Computed values

Nb4FeGa in P4/mcc, (112)-oriented surface by DFT-r2SCAN -> work function φ 4.1 eV